Within HSE06, S (P3_221) (+3% uniaxial strain along [1-100], other dimensions held) is found to have a calculated direct gap E_g,dir of 3.235 eV.